{"compound": "orthorhombic Ti2HfSiS8", "space_group": "#47", "system": "(1,1) superlattice", "method": "LAK", "D(E) averaged from about 0.4 eV below to about 0.4 eV above EF [states/eV per atom]": 0.110}
{"compound": "tetragonal intermetallic Cu2In5Sn", "space_group": "#99", "method": "BLYP", "D(E) averaged from about 0.4 eV below to about 0.4 eV above EF [states/eV per atom]": 0.457}
{"compound": "hexagonal niobium molybdenum selenide NbMoSe4", "space_group": "#187", "method": "PBE+D2", "D(E) averaged from about 0.4 eV below to about 0.4 eV above EF [states/eV per atom]": 0.390}
{"compound": "orthorhombic WSiGe", "space_group": "#65", "system": "(1,1) superlattice", "method": "GGA-PBEsol", "D(E) averaged from about 0.4 eV below to about 0.4 eV above EF [states/eV per atom]": 0.192}
{"compound": "tetragonal intermetallic FePt2Ni", "space_group": "#123", "method": "PW91", "D(E) averaged from about 0.4 eV below to about 0.4 eV above EF [states/eV per atom]": 0.861, "spin polarization near the Fermi level [%]": -50.21, "largest local magnetic moment (spin contribution) [Bohr magnetons]": 3.227}
{"compound": "trigonal intermetallic PtIrCo", "space_group": "#156", "method": "GGA-PBEsol", "remark": "not the ground state", "D(E) averaged from about 0.4 eV below to about 0.4 eV above EF [states/eV per atom]": 1.288, "spin polarization near the Fermi level [%]": -9.08, "largest local magnetic moment (spin contribution) [Bohr magnetons]": 1.549}
{"compound": "TaSF2", "space_group": "P4/mmm", "method": "GGA-PBE", "remark": "doubtful", "D(E) averaged from about 0.4 eV below to about 0.4 eV above EF [states/eV per atom]": 0.444}
{"compound": "cubic intermetallic AgLi2Bi", "space_group": "#225", "method": "GGA-PBE", "remark": "doubtful: the cell's symmetry or starting geometry may have kept it from a lower structure", "D(E) averaged from about 0.4 eV below to about 0.4 eV above EF [states/eV per atom]": 0.271}
{"compound": "L12 Fe3Pt", "method": "GGA-PBEsol", "D(E) averaged from about 0.4 eV below to about 0.4 eV above EF [states/eV per atom]": 1.264, "spin polarization near the Fermi level [%]": -24.90, "largest local magnetic moment (spin contribution) [Bohr magnetons]": 2.553, "experimental value": "ordered moment 2.7 μB (ordered fcc, for Fe)"}
{"compound": "NiNbMo2", "space_group": "Fm-3m", "method": "RPBE", "D(E) averaged from about 0.4 eV below to about 0.4 eV above EF [states/eV per atom]": 1.404}
{"compound": "rhombohedral intermetallic PdRh", "space_group": "#166", "system": "(1,1) superlattice", "method": "GGA-PBEsol", "D(E) averaged from about 0.4 eV below to about 0.4 eV above EF [states/eV per atom]": 1.636, "intraband plasma frequency ωp (isotropic average) [eV]": 7.805, "intraband plasma frequency ωp (E ∥ ab) [eV]": 7.685, "intraband plasma frequency ωp (E ∥ c) [eV]": 8.039, "bulk resistivity × MFP, directional mean [10⁻¹⁶ Ω m²]": 3.909, "basal-plane resistivity scaling figure of merit (ρ0λ) [10⁻¹⁶ Ω m²]": 3.997}
{"compound": "FeCoPt", "space_group": "I4mm", "method": "r²SCAN", "D(E) averaged from about 0.4 eV below to about 0.4 eV above EF [states/eV per atom]": 0.714, "spin polarization near the Fermi level [%]": -60.35, "largest local magnetic moment (spin contribution) [Bohr magnetons]": 3.047}
{"compound": "fcc palladium", "method": "vdW-DF", "remark": "doubtful", "D(E) averaged from about 0.4 eV below to about 0.4 eV above EF [states/eV per atom]": 1.722}
{"compound": "TaNbS2F4", "space_group": "P4/mmm", "system": "2 + 2 superlattice", "method": "GGA-PBE", "D(E) averaged from about 0.4 eV below to about 0.4 eV above EF [states/eV per atom]": 0.446}
{"compound": "trigonal Re2Mo2S2Se5Te", "space_group": "#156", "system": "(2,2) superlattice", "method": "GGA-PBEsol", "D(E) averaged from about 0.4 eV below to about 0.4 eV above EF [states/eV per atom]": 0.456}
{"compound": "hexagonal Fe2SbSe", "space_group": "#187", "method": "LDA", "D(E) averaged from about 0.4 eV below to about 0.4 eV above EF [states/eV per atom]": 1.040, "spin polarization near the Fermi level [%]": -32.26, "largest local magnetic moment (spin contribution) [Bohr magnetons]": 1.251}